Relaxed structures from a DFT study of interstitial H near the interface of orthorhombic Hf0.5Zr0.5O2(100) on amorphous Al2O3

They can include metastable forms and reference structures, such as a clean host or a free molecule. Learned potentials proposed many of the starting structures, and made any amorphous part.

A periodic cell (Al54HHf25O181Zr25, net moment 1 μB), relaxed in r2SCAN:
286
Lattice="11.3069 0 0 0.0483 11.343 0 0 0 24.4208" pbc="T T T"
O 7.095 3.971 0.041
O 6.192 1.597 0.091
O 3.613 8.187 0.116
O 7.516 8.7 0.122
O 4.482 10.777 0.095
O 1.377 3.41 0.162
O 8.622 6.129 0.16
O 4.678 4.469 0.272
O 10.077 10.088 0.384
O 8.973 2.179 0.496
O 11.127 6.454 0.518
O 1.808 10.991 0.53
Zr 6.421 11.1 0.944
Zr 1.908 1.655 1.141
Zr 8.858 4.257 1.142
Zr 4.139 6.388 1.058
Zr 11.098 8.325 1.231
Hf 1.072 5.069 1.42
Hf 5.541 3.038 1.47
Hf 7.551 7.218 1.51
Hf 3.248 9.736 1.465
Hf 9.87 0.622 1.551
O 3.784 1.813 1.81
O 8.167 10.949 1.968
O 10.646 4.037 2.068
O 1.546 8.595 2.067
O 5.931 6.175 2.228
O 9.441 7.923 2.421
O 0.413 1.138 2.499
O 2.794 5.639 2.532
O 5.088 10.212 2.472
O 7.311 3.411 2.565
O 6.066 1.213 2.709
O 3.864 7.998 2.734
O 1.631 3.396 2.783
O 8.37 5.673 2.796
O 10.575 10.273 2.861
O 0.373 6.401 3.104
O 7.095 8.542 3.113
O 2.643 10.934 3.131
O 9.391 1.76 3.222
O 4.878 3.935 3.232
Zr 4.349 0.641 3.729
Zr 8.804 9.662 3.715
Zr 11.145 2.894 3.785
Zr 2.114 7.43 3.794
Zr 6.591 5.131 3.869
Hf 7.556 1.846 4.082
Hf 3.071 4.087 4.119
Hf 9.881 6.371 4.078
Hf 5.326 8.656 4.092
Hf 0.803 10.899 4.104
O 3.169 2.02 4.629
O 0.939 8.86 4.649
O 7.714 11.118 4.63
O 9.998 4.338 4.663
O 5.437 6.615 4.7
O 0.145 1.28 5.139
O 2.411 5.825 5.138
O 9.215 8.098 5.096
O 4.687 10.391 5.13
O 6.937 3.535 5.197
O 5.799 1.306 5.378
O 1.308 3.553 5.412
O 8.092 5.836 5.386
O 3.553 8.129 5.387
O 10.362 10.373 5.438
O 8.839 2.021 5.838
O 11.125 6.563 5.819
O 6.622 8.85 5.811
O 2.084 11.08 5.845
O 4.34 4.288 5.852
Zr 1.951 1.789 6.416
Zr 8.748 4.088 6.424
Zr 4.227 6.367 6.418
Zr 11.008 8.632 6.41
Zr 6.508 10.905 6.399
Hf 9.981 0.616 6.732
Hf 0.965 5.145 6.733
Hf 7.766 7.423 6.72
Hf 5.497 2.877 6.755
Hf 3.261 9.698 6.75
O 3.789 1.709 7.303
O 10.586 3.98 7.307
O 6.085 6.253 7.256
O 1.541 8.576 7.298
O 8.319 10.816 7.315
O 2.735 5.657 7.727
O 0.457 1.108 7.751
O 7.266 3.409 7.782
O 9.526 7.95 7.773
O 5.053 10.199 7.812
O 6.152 1.152 8.044
O 8.457 5.672 8
O 3.906 7.955 8.011
O 10.654 10.201 8.041
O 1.616 3.387 8.064
O 9.402 1.762 8.496
O 4.899 3.975 8.501
O 0.379 6.287 8.463
O 7.166 8.506 8.464
O 2.688 10.803 8.511
Zr 6.627 5.163 9.029
Zr 2.126 7.386 9.023
Zr 4.393 0.582 9.059
Zr 11.111 2.864 9.068
Zr 8.847 9.714 9.094
Hf 0.826 10.823 9.308
Hf 7.607 1.86 9.43
Hf 3.099 4.011 9.376
Hf 9.887 6.395 9.363
Hf 5.388 8.582 9.415
O 5.368 6.54 9.835
O 3.191 1.968 9.944
O 0.933 8.812 9.922
O 10.062 4.368 10.004
O 7.714 11.179 9.977
O 0.19 1.191 10.328
O 2.439 5.731 10.261
O 7.004 3.589 10.38
O 9.307 8.116 10.43
O 4.744 10.333 10.526
O 8.062 5.895 10.561
O 10.305 10.441 10.642
O 5.737 1.352 10.724
O 1.307 3.48 10.738
O 3.524 8.066 10.678
O 6.793 8.9 11.015
O 8.888 2.025 11.179
O 4.359 4.236 11.231
O 11.124 6.61 11.195
O 2.109 10.915 11.204
Zr 1.884 1.556 11.552
Zr 8.628 4.174 11.674
Zr 4.107 6.279 11.655
Zr 11.068 8.763 11.662
Zr 6.524 10.871 11.716
Hf 0.808 5.059 11.906
Hf 7.89 7.43 11.976
Hf 3.398 9.547 12.126
Hf 10.015 0.622 12.182
Hf 5.346 2.75 12.219
O 5.915 6.85 12.351
O 10.458 4.125 12.672
O 8.45 10.689 12.715
O 3.435 1.981 12.773
O 2.356 5.937 12.752
O 1.513 8.545 12.803
O 0.392 1.643 12.957
O 7.099 3.408 12.99
O 8.331 5.726 13.12
O 9.685 8.097 13.148
O 11.12 10.367 13.127
O 6.121 0.933 13.225
O 5.209 9.806 13.2
O 3.821 7.717 13.451
O 7.394 8.276 13.844
O 9.423 1.982 13.925
O 1.373 3.881 13.922
Al 5.635 7.816 13.903
O 2.872 10.463 13.908
Al 10.968 2.983 13.964
O 4.42 3.827 14.13
Al 2.112 7.176 14.064
Al 8.684 9.524 14.093
Al 2.904 2.917 14.193
Al 1.204 9.933 14.206
Al 7.916 2.743 14.383
O 0.317 6.381 14.481
Al 7.69 5.759 14.766
O 5.938 6.102 14.805
Al 10.189 7.371 14.759
Al 6.406 0.349 14.856
Al 4.22 9.966 15.014
Al 4.483 5.191 15.206
O 1.583 8.441 15.302
O 7.79 10.574 15.275
O 8.094 4.158 15.436
Al 0.971 4.971 15.414
O 2.764 5.834 15.369
O 10.042 9.071 15.418
O 6.985 1.836 15.517
O 5.276 8.542 15.5
O 2.368 2.118 15.564
O 10.809 3.878 15.602
O 0.778 10.997 15.644
O 8.927 6.62 15.752
O 5.069 11.338 15.816
Al 1.667 0.918 16.513
O 3.241 9.952 16.532
Al 11.023 9.983 16.602
Al 9.374 4.004 16.672
O 4.451 4.895 16.957
Al 6.122 8.162 17.006
Al 2.216 8.655 16.96
Al 8.218 10.319 16.971
Al 7.322 2.002 17.211
O 1.17 5.239 17.233
O 9.075 2.342 17.28
O 7.859 8.646 17.338
O 6.648 6.473 17.437
Al 2.927 5.672 17.477
O 9.82 10.921 17.458
Al 4.343 11.014 17.501
O 0.476 1.412 17.748
Al 8.561 6.902 17.689
O 7.302 0.307 17.766
O 3.098 7.394 17.776
O 0.727 9.192 17.825
O 2.792 0.647 17.864
O 6.443 3.231 17.941
Al 5.94 4.873 17.919
O 5.344 9.43 17.932
O 8.985 5.093 18.003
Al 10.12 1.225 18.196
O 10.339 7.169 18.257
Al 0.218 5.864 18.603
O 5.057 0.3 19.017
Al 1.644 1.1 19.178
O 3.108 5.36 19.303
Al 0.045 8.354 19.313
Al 6.893 0.11 19.479
O 1.215 7.013 19.495
Al 4.99 9.242 19.617
O 1.661 2.854 19.743
O 5.857 4.97 19.684
O 7.992 6.839 19.71
O 10.175 2.111 19.769
O 10.849 4.74 19.78
Al 3.054 7.259 19.758
O 3.211 9.221 19.835
O 4.986 7.501 19.886
Al 9.04 5.146 19.964
O 0.524 11.204 19.981
O 8.742 0.17 20.062
O 9.83 8.922 20.14
Al 3.035 3.893 20.243
O 4.436 2.851 20.32
O 8.115 3.71 20.321
Al 6.321 6.493 20.331
O 6.789 1.643 20.363
Al 0.066 3.2 20.412
O 6.413 10.017 20.361
O 2.758 0.564 20.519
Al 4.441 1.096 20.452
Al 6.263 3.393 20.456
Al 8.58 1.977 20.644
Al 10.24 10.613 20.667
Al 2.051 10.259 20.753
O 0.824 8.955 20.979
Al 8.907 7.719 21.15
O 9.323 6.01 21.563
O 3.009 7.202 21.804
O 2.466 4.296 21.927
O 5.005 0.307 21.971
O 0.19 2.745 22.119
O 6.517 6.287 22.068
O 7.75 8.743 22.05
Al 6.329 10.304 22.111
O 6.21 3.524 22.273
H 4.526 5.666 22.304
O 8.717 2.068 22.412
O 0.462 6.361 22.447
Al 0.275 8.12 22.415
O 2.783 10.113 22.422
O 10.297 10.586 22.419
O 5.299 8.898 22.563
Al 2.122 5.906 22.65
Al 3.592 8.571 22.814
Al 1.766 2.976 22.914
O 9.868 8.002 22.905
Al 3.645 0.153 23.112
Al 6.604 7.798 23.129
Al 10.055 6.007 23.294
O 2.725 1.609 23.391
Al 7.262 2.504 23.384
Al 10.167 2.467 23.425
Al 6.003 4.982 23.395
Al 8.853 9.603 23.412
O 7.433 10.887 23.396
O 10.026 4.228 23.77
O 0.818 8.945 23.836
Al 0.251 10.688 23.827
O 11.142 1.106 24.24
O 5.909 6.682 24.322
O 2.411 5.84 24.379

A periodic cell (Al54HHf25O181Zr25, charge +1), relaxed in r2SCAN:
286
Lattice="11.3069 0 0 0.0483 11.343 0 0 0 24.4208" pbc="T T T"
O 7.103 3.961 0.007
O 6.216 1.57 0.074
O 1.362 3.431 0.147
O 8.579 6.258 0.116
O 3.696 8.197 0.13
O 4.467 10.774 0.111
O 4.656 4.432 0.216
O 10.085 10.078 0.308
H 5.634 8.708 0.439
O 9.003 2.199 0.51
O 11.099 6.466 0.49
O 6.59 8.893 0.514
O 1.809 10.997 0.546
Zr 6.401 11.093 1.016
Zr 1.901 1.684 1.146
Zr 8.838 4.286 1.129
Zr 4.116 6.347 1.051
Zr 11.092 8.334 1.223
Hf 1.04 5.081 1.412
Hf 9.876 0.618 1.539
Hf 5.539 3.017 1.456
Hf 7.502 7.232 1.533
Hf 3.232 9.749 1.502
O 3.782 1.812 1.804
O 8.184 10.909 1.949
O 1.553 8.584 2.046
O 10.617 4.06 2.068
O 5.925 6.162 2.192
O 9.382 7.967 2.337
O 0.405 1.141 2.494
O 7.309 3.416 2.547
O 2.768 5.637 2.514
O 5.062 10.23 2.521
O 6.063 1.215 2.708
O 3.863 7.994 2.739
O 1.61 3.399 2.764
O 8.34 5.699 2.776
O 10.592 10.249 2.821
O 0.34 6.437 3.07
O 2.63 10.935 3.144
O 9.384 1.737 3.213
O 4.862 3.943 3.197
O 7.1 8.501 3.194
Zr 8.81 9.661 3.719
Zr 4.345 0.641 3.757
Zr 11.132 2.886 3.783
Zr 2.108 7.432 3.795
Zr 6.573 5.122 3.874
Hf 7.557 1.841 4.087
Hf 3.058 4.081 4.113
Hf 9.87 6.351 4.082
Hf 5.313 8.655 4.118
Hf 0.789 10.897 4.106
O 3.149 2.023 4.619
O 9.977 4.333 4.649
O 0.933 8.859 4.638
O 7.694 11.11 4.616
O 5.415 6.598 4.681
O 0.128 1.279 5.135
O 2.397 5.819 5.12
O 9.218 8.084 5.075
O 6.923 3.532 5.185
O 4.668 10.395 5.153
O 5.79 1.304 5.371
O 1.291 3.55 5.397
O 8.079 5.829 5.378
O 3.543 8.123 5.388
O 10.342 10.367 5.414
O 8.825 2.015 5.83
O 4.33 4.28 5.831
O 11.118 6.552 5.802
O 6.597 8.844 5.836
O 2.065 11.076 5.845
Zr 1.935 1.786 6.419
Zr 8.733 4.083 6.43
Zr 4.215 6.359 6.419
Zr 10.998 8.625 6.405
Zr 6.495 10.902 6.41
Hf 9.968 0.609 6.733
Hf 0.954 5.137 6.731
Hf 7.753 7.416 6.721
Hf 5.481 2.872 6.756
Hf 3.248 9.696 6.759
O 6.074 6.242 7.245
O 3.777 1.701 7.292
O 10.573 3.973 7.295
O 1.528 8.567 7.288
O 8.31 10.807 7.306
O 0.444 1.102 7.745
O 2.725 5.649 7.715
O 7.253 3.403 7.774
O 9.518 7.942 7.76
O 5.046 10.192 7.821
O 6.141 1.147 8.037
O 8.444 5.666 7.993
O 3.895 7.949 8.007
O 10.644 10.195 8.027
O 1.603 3.382 8.053
O 9.39 1.757 8.484
O 4.886 3.971 8.488
O 0.368 6.28 8.45
O 7.161 8.491 8.467
O 2.677 10.796 8.508
Zr 6.616 5.157 9.029
Zr 2.115 7.379 9.02
Zr 4.385 0.575 9.062
Zr 11.101 2.856 9.065
Zr 8.838 9.705 9.093
Hf 0.814 10.815 9.306
Hf 7.598 1.851 9.43
Hf 3.088 4.001 9.374
Hf 9.879 6.387 9.36
Hf 5.379 8.577 9.416
O 5.359 6.532 9.827
O 3.177 1.96 9.932
O 0.922 8.804 9.912
O 10.052 4.36 9.993
O 7.705 11.17 9.969
O 0.179 1.184 10.32
O 2.429 5.725 10.251
O 6.993 3.582 10.374
O 9.3 8.108 10.423
O 4.734 10.328 10.528
O 8.053 5.886 10.554
O 10.296 10.433 10.636
O 5.73 1.345 10.716
O 1.297 3.473 10.729
O 3.517 8.06 10.672
O 6.786 8.894 11.012
O 8.879 2.016 11.17
O 4.35 4.229 11.213
O 11.117 6.602 11.185
O 2.097 10.905 11.199
Zr 1.874 1.546 11.547
Zr 4.099 6.272 11.648
Zr 8.621 4.165 11.67
Zr 11.061 8.756 11.658
Zr 6.516 10.865 11.713
Hf 0.801 5.052 11.9
Hf 7.882 7.422 11.971
Hf 3.393 9.54 12.124
Hf 10.005 0.616 12.183
Hf 5.34 2.748 12.21
O 5.908 6.842 12.342
O 10.453 4.117 12.663
O 2.35 5.926 12.745
O 8.441 10.682 12.714
O 3.43 1.975 12.754
O 1.508 8.54 12.794
O 0.385 1.635 12.952
O 7.094 3.399 12.984
O 8.328 5.717 13.112
O 9.681 8.09 13.143
O 11.111 10.361 13.125
O 6.11 0.925 13.221
O 5.21 9.794 13.202
O 3.814 7.709 13.441
O 7.391 8.261 13.844
O 9.417 1.976 13.917
O 1.367 3.87 13.924
Al 5.628 7.813 13.894
O 2.873 10.455 13.907
Al 10.962 2.978 13.959
O 4.414 3.832 14.098
Al 2.105 7.169 14.055
Al 8.679 9.513 14.088
Al 2.904 2.913 14.175
Al 1.201 9.929 14.196
Al 7.907 2.73 14.379
O 0.314 6.375 14.473
Al 6.404 0.327 14.846
Al 7.682 5.752 14.753
O 5.933 6.097 14.797
Al 10.186 7.363 14.752
Al 4.216 9.955 15.016
Al 4.472 5.19 15.181
O 1.58 8.438 15.292
O 7.79 10.556 15.277
O 8.07 4.149 15.432
Al 0.964 4.965 15.41
O 2.756 5.83 15.363
O 10.036 9.062 15.419
O 6.997 1.805 15.514
O 2.406 2.095 15.545
O 5.263 8.524 15.497
O 10.797 3.879 15.594
O 0.787 10.991 15.642
O 8.93 6.6 15.746
O 5.079 11.315 15.826
Al 1.718 0.896 16.498
O 3.232 9.95 16.539
Al 11.024 9.981 16.589
Al 9.36 4.005 16.657
O 4.445 4.872 16.93
Al 2.206 8.645 16.949
Al 6.124 8.136 16.994
Al 8.225 10.298 16.971
Al 7.339 1.954 17.207
O 1.168 5.228 17.233
O 9.084 2.333 17.259
O 7.867 8.621 17.333
O 6.649 6.446 17.429
Al 2.929 5.661 17.466
O 9.83 10.928 17.457
Al 4.365 10.976 17.509
O 0.526 1.43 17.72
Al 8.561 6.88 17.667
O 7.301 0.269 17.793
O 3.082 7.386 17.769
O 0.711 9.172 17.814
O 2.851 0.666 17.863
O 6.437 3.169 17.927
Al 5.951 4.817 17.854
O 5.36 9.398 17.926
O 8.961 5.074 18.003
Al 10.169 1.247 18.144
O 10.327 7.142 18.269
Al 0.224 5.848 18.61
O 5.057 0.14 19.107
Al 1.689 1.125 19.159
O 3.108 5.36 19.297
Al 11.334 8.336 19.298
Al 6.94 0.046 19.52
O 1.208 7.009 19.506
O 5.837 4.914 19.607
Al 5.011 9.284 19.626
O 10.181 2.089 19.748
O 1.664 2.866 19.747
O 7.969 6.82 19.727
Al 3.058 7.272 19.734
O 10.832 4.734 19.787
O 4.971 7.514 19.848
O 3.219 9.229 19.841
O 0.563 11.218 19.919
Al 9.022 5.134 19.964
O 8.752 0.144 20.107
O 9.801 8.922 20.139
Al 3.056 3.889 20.231
Al 6.268 6.444 20.227
O 4.44 2.818 20.287
O 8.11 3.685 20.318
O 6.786 1.605 20.354
Al 0.061 3.191 20.402
Al 6.261 3.36 20.412
O 6.504 9.941 20.423
O 2.773 0.583 20.531
Al 4.47 1.07 20.475
Al 8.587 1.953 20.64
Al 10.302 10.62 20.597
Al 2.059 10.28 20.725
O 0.809 8.987 20.943
Al 8.894 7.696 21.154
O 9.286 5.998 21.586
O 2.978 7.21 21.822
O 2.527 4.296 21.935
O 5.025 0.28 22.003
O 6.279 6.146 21.956
O 0.191 2.774 22.12
O 6.182 3.464 22.246
O 7.72 8.574 22.234
Al 6.322 10.266 22.164
O 8.726 2.056 22.414
O 0.451 6.339 22.429
Al 0.343 8.103 22.377
O 2.74 10.148 22.43
O 10.396 10.673 22.353
O 5.216 8.874 22.485
Al 2.115 5.894 22.634
O 9.928 8.081 22.813
Al 3.511 8.587 22.822
Al 1.778 2.986 22.905
Al 6.392 7.624 22.922
Al 3.643 0.162 23.13
Al 9.052 9.739 23.204
Al 10.049 6.024 23.283
O 2.725 1.618 23.404
Al 7.256 2.485 23.359
Al 10.172 2.484 23.432
Al 5.979 4.907 23.357
O 7.531 10.771 23.397
O 9.991 4.256 23.772
O 0.862 8.932 23.816
Al 0.337 10.702 23.817
O 11.157 1.109 24.236
O 5.893 6.596 24.244
O 2.399 5.864 24.368

A periodic cell (Al54HHf25O181Zr25, charge +1), relaxed in r2SCAN:
286
Lattice="11.3069 0 0 0.0483 11.343 0 0 0 24.4208" pbc="T T T"
O 6.191 1.545 0.084
O 1.377 3.491 0.144
O 8.558 6.059 0.107
O 3.438 8.227 0.079
O 4.492 10.748 0.065
O 4.629 4.491 0.209
O 5.965 7.494 0.234
O 8.909 2.112 0.421
O 8.421 8.751 0.412
O 10.287 10.269 0.356
O 11.039 6.492 0.529
O 1.893 11.03 0.484
Zr 4.136 6.462 1.038
H 8.354 9.519 1.042
Zr 1.894 1.748 1.132
Zr 8.821 4.213 1.132
Zr 6.308 11.165 1.076
Zr 11.03 8.379 1.228
Hf 1.046 5.127 1.412
Hf 9.915 0.655 1.538
Hf 5.533 3.056 1.48
Hf 7.587 7.168 1.5
Hf 3.231 9.742 1.47
O 3.795 1.799 1.779
O 8.175 10.882 1.849
O 10.622 3.995 2.019
O 5.951 5.958 2.083
O 1.491 8.604 2.05
O 0.437 1.133 2.494
O 7.31 3.375 2.542
O 2.831 5.664 2.494
O 5.054 10.238 2.493
O 9.544 7.871 2.601
O 6.059 1.206 2.711
O 1.63 3.417 2.749
O 3.875 8.003 2.691
O 8.367 5.652 2.776
O 10.527 10.299 2.87
O 0.413 6.3 3.147
O 7.093 8.528 3.058
O 9.381 1.754 3.201
O 4.864 3.873 3.237
O 2.631 10.908 3.151
Zr 4.313 0.648 3.77
Zr 11.145 2.899 3.777
Zr 2.105 7.427 3.784
Zr 8.827 9.626 3.799
Zr 6.579 5.116 3.854
Hf 7.566 1.843 4.104
Hf 3.057 4.099 4.112
Hf 9.886 6.362 4.106
Hf 5.334 8.656 4.094
Hf 0.791 10.889 4.113
O 3.134 2.025 4.613
O 9.974 4.303 4.645
O 5.421 6.607 4.621
O 0.915 8.841 4.639
O 7.696 11.11 4.59
O 0.125 1.28 5.13
O 2.413 5.835 5.126
O 4.682 10.393 5.132
O 6.93 3.533 5.181
O 9.196 8.09 5.165
O 5.791 1.303 5.373
O 1.301 3.56 5.393
O 8.092 5.83 5.369
O 3.559 8.132 5.359
O 10.35 10.358 5.441
O 8.816 2 5.834
O 4.336 4.288 5.831
O 11.116 6.552 5.829
O 6.623 8.839 5.781
O 2.072 11.076 5.839
Zr 1.933 1.79 6.423
Zr 8.739 4.084 6.426
Zr 4.221 6.365 6.406
Zr 11.005 8.622 6.44
Zr 6.497 10.902 6.408
Hf 9.973 0.609 6.744
Hf 0.963 5.138 6.742
Hf 7.77 7.411 6.735
Hf 5.484 2.876 6.758
Hf 3.256 9.694 6.753
O 6.077 6.235 7.223
O 3.777 1.704 7.286
O 10.58 3.967 7.293
O 1.545 8.566 7.288
O 8.311 10.8 7.3
O 0.452 1.1 7.745
O 2.742 5.654 7.712
O 7.259 3.402 7.77
O 9.531 7.936 7.796
O 5.052 10.194 7.801
O 6.141 1.147 8.041
O 8.45 5.666 7.989
O 3.907 7.95 7.995
O 10.647 10.197 8.039
O 1.609 3.386 8.056
O 7.157 8.5 8.447
O 9.394 1.752 8.488
O 4.892 3.965 8.491
O 0.381 6.275 8.46
O 2.685 10.793 8.502
Zr 6.624 5.152 9.027
Zr 2.131 7.375 9.026
Zr 4.388 0.572 9.067
Zr 11.103 2.856 9.072
Zr 8.839 9.703 9.108
Hf 0.824 10.81 9.314
Hf 7.602 1.846 9.438
Hf 3.097 3.997 9.382
Hf 9.889 6.382 9.374
Hf 5.386 8.574 9.419
O 5.367 6.529 9.819
O 3.181 1.956 9.934
O 0.928 8.798 9.913
O 10.05 4.351 9.992
O 7.704 11.168 9.971
O 0.187 1.183 10.318
O 2.44 5.721 10.252
O 6.995 3.58 10.373
O 9.302 8.105 10.431
O 4.739 10.324 10.516
O 8.058 5.883 10.552
O 10.302 10.428 10.636
O 5.732 1.338 10.736
O 1.302 3.471 10.735
O 3.527 8.056 10.669
O 6.794 8.892 11
O 8.879 2.009 11.172
O 4.355 4.224 11.223
O 11.12 6.59 11.191
O 2.105 10.906 11.195
Zr 1.873 1.544 11.554
Zr 8.617 4.162 11.679
Zr 4.106 6.269 11.652
Zr 11.063 8.748 11.664
Zr 6.515 10.86 11.734
Hf 0.805 5.043 11.918
Hf 7.886 7.419 11.977
Hf 3.397 9.536 12.126
Hf 9.998 0.603 12.187
Hf 5.343 2.744 12.225
O 5.91 6.84 12.339
O 10.448 4.102 12.664
O 2.362 5.924 12.747
O 8.447 10.666 12.707
O 3.434 1.968 12.76
O 1.514 8.53 12.791
O 0.379 1.62 12.953
O 7.096 3.397 12.99
O 8.32 5.712 13.111
O 9.681 8.075 13.14
O 11.119 10.35 13.115
O 5.203 9.812 13.184
O 6.148 0.934 13.252
O 3.823 7.712 13.447
O 7.381 8.273 13.831
O 9.4 1.953 13.923
O 1.371 3.867 13.894
Al 5.634 7.783 13.911
O 2.873 10.446 13.909
Al 10.956 2.958 13.954
O 4.429 3.81 14.126
Al 2.117 7.157 14.062
Al 8.673 9.509 14.096
Al 2.907 2.915 14.174
Al 1.203 9.914 14.194
Al 7.884 2.701 14.391
O 0.32 6.354 14.472
Al 7.689 5.728 14.765
O 5.937 6.079 14.787
Al 10.189 7.35 14.755
Al 6.396 0.351 14.891
Al 4.216 9.944 15.022
Al 4.499 5.16 15.225
O 1.577 8.422 15.288
O 7.789 10.576 15.272
O 8.095 4.125 15.423
Al 0.977 4.941 15.407
O 2.779 5.808 15.371
O 10.036 9.058 15.398
O 2.374 2.12 15.543
O 5.278 8.524 15.502
O 6.935 1.852 15.572
O 10.822 3.834 15.584
O 0.782 10.985 15.625
O 8.919 6.602 15.73
O 5.063 11.305 15.839
Al 1.681 0.909 16.479
O 3.235 9.921 16.54
Al 9.386 3.942 16.64
Al 11.012 9.979 16.572
O 4.469 4.879 16.984
Al 6.125 8.136 17.013
Al 2.193 8.635 16.95
Al 8.208 10.302 16.97
O 1.179 5.21 17.222
Al 7.286 1.992 17.276
O 9.047 2.301 17.282
O 7.857 8.626 17.332
O 6.65 6.441 17.395
O 9.815 10.914 17.431
Al 2.931 5.664 17.473
Al 4.338 10.959 17.523
O 0.484 1.441 17.692
Al 8.549 6.844 17.68
O 7.267 0.269 17.779
O 2.81 0.652 17.836
O 3.07 7.388 17.783
O 0.703 9.182 17.798
Al 5.936 4.903 18.001
O 9.02 5.025 17.953
O 5.34 9.375 17.972
O 6.424 3.216 18.098
Al 10.139 1.202 18.172
O 10.339 7.138 18.177
Al 0.206 5.842 18.572
O 5.033 0.178 19.084
Al 1.647 1.145 19.12
Al 11.283 8.323 19.241
O 3.108 5.375 19.3
Al 6.915 0.013 19.503
O 1.169 7.011 19.494
O 8.04 6.684 19.603
O 10.196 2.081 19.746
O 1.664 2.888 19.713
Al 4.982 9.221 19.671
O 10.838 4.74 19.771
O 5.927 5.006 19.776
Al 3.024 7.261 19.763
Al 9.017 5.077 19.906
O 4.948 7.473 19.927
O 3.185 9.233 19.876
O 0.515 11.229 19.877
O 8.774 0.111 20.032
O 9.731 8.884 20.059
Al 3.043 3.913 20.231
O 6.804 1.556 20.323
O 4.434 2.849 20.261
Al 6.301 3.313 20.308
O 8.142 3.622 20.299
Al 4.406 1.098 20.436
Al 0.062 3.198 20.373
O 2.719 0.604 20.483
Al 6.314 6.541 20.538
O 6.435 9.972 20.476
Al 8.599 1.897 20.613
Al 10.286 10.552 20.608
Al 1.981 10.312 20.672
O 0.698 9.026 20.904
Al 8.825 7.604 21.051
O 9.245 5.908 21.576
O 7.201 7.778 21.684
O 2.828 7.268 21.79
O 2.484 4.355 21.925
O 4.892 0.356 22.006
O 0.209 2.777 22.088
O 6.24 3.237 22.197
Al 6.092 10.348 22.163
O 5.62 5.99 22.319
Al 0.152 8.134 22.318
O 8.768 1.954 22.38
O 2.546 10.253 22.435
O 10.388 10.716 22.378
O 0.332 6.374 22.462
O 5.013 8.949 22.462
Al 2.027 5.95 22.643
O 9.681 8.203 22.615
Al 3.292 8.655 22.798
Al 1.764 3.044 22.901
Al 6.046 7.588 22.947
Al 3.543 0.193 23.169
Al 5.781 4.535 23.262
Al 9.974 5.885 23.255
O 7.422 10.528 23.294
O 2.733 1.704 23.416
Al 7.367 2.388 23.414
Al 10.204 2.431 23.368
Al 9.095 9.765 23.399
O 9.994 4.16 23.764
O 0.741 8.909 23.756
Al 0.431 10.75 23.759
O 11.239 1.196 24.249
O 7.034 3.901 24.41
O 2.378 5.893 24.366
